Computed values

According to DFT-HSE06, a nickel-for-yttrium substitution (Ni_Y) in cubic Y2O3 in Ia-3 (energetically preferred configuration in each charge state) (remark: not checked against measurements) has an ε(0/−1) − E_v of 1.37 eV, a pressure coefficient of the energy separation from the VBM up to the (0/-1) level of 40 meV/GPa and a pressure coefficient of the depth of the (0/-1) charge transition level below the conduction band edge of -11 meV/GPa.